Crystal  Case  Functional  Remark  O–Si bond length [Å]  Distance from surface O to the bonded Sr atom of the adsorbate [Å]
(101)-oriented α-cristobalite SiO2 with a single-silanol surface concentration of 4.9 × 10¹⁴ cm⁻²  surface O atom (bonded to Si, and to Sr of the adsorbate; 0.3 Å below the adsorbate-free surface's top heavy atom) beside reacted Sr(C5Me5)2 (split into C10H15Sr (on O) and C10H16 (with H from the slab, with no bond to the surface)), adsorbate coverage of 0.61 per nm²  r2SCAN+rVV10  other products may be lower  1.57  2.36